Compound & Space group & Method & Remark & Heat of formation [eV per atom] \\
\hline
Sc6O5 & C2/m & hybrid DFT (HSE06) & doubtful: it includes the strain energy of another functional's geometry & -2.69 \\
Pt$_{2}$TeSCl$_{4}$ & P1, No. 1 & r2SCAN+rVV10 & - & -0.57 \\
K$_{2}$FeRuO$_{6}$ & R3m, No. 160 & SCAN+rVV10 & doubtful: it includes the strain energy of another functional's geometry & -1.48 \\
SrAgBi & F$\bar{4}$3m, No. 216 & PET-MAD-S 1.6 (machine-learned potential) & - & -0.65 \\